DFT results

Within HSE06@PBE, wurtzite magnesium telluride (under biaxial strain of +2.4% in the (11-20) plane) is found to have a computed lowest direct bandgap of 2.847 eV. Experiment gives unstrained MgTe (β, wurtzite, P63mc) a band gap of 3.49 eV (direct). RbCuTiN2 in P-4m2, #115 (+1.5% axial strain along [001] at fixed cross-section) was studied in LDA, where its computed lowest direct bandgap equals 1.188 eV. BaSrZrTiO6 in Pmm2, #25 ([001] axis strained uniaxially by -2.4%) was studied in LAK, where its computed lowest direct bandgap equals 2.978 eV. Al2GaP2As in P3m1, #156 was studied in PBEsol, where its computed lowest direct bandgap equals 1.629 eV.